| crystal | space group | functional | result |
|---|---|---|---|
| AuInPd2 | Pmm2 | DFT-PBEsol | electron-phonon resistivity at 300 K 6.0 μΩ·cm |
| Nb<sub>5</sub>VAl<sub>2</sub> | I4/mmm, No. 139 | DFT-HSE06 | polycrystalline longitudinal elastic wave velocity v<sub>l</sub> 5.680 km/s; v<sub>t</sub> (polycrystal) 2.574 km/s; Debye temperature from elastic constants 337.9 K |
| NbVW | P4/nmm, No. 129 | DFT-r2SCAN | electron-phonon resistivity at 300 K 18.8 μΩ·cm |
| Rb<sub>2</sub>Mg<sub>2</sub>H<sub>4</sub>ClF | I4/mmm, No. 139 | DFT-PBEsol | static dielectric constant ε<sub>0</sub> 12.1 |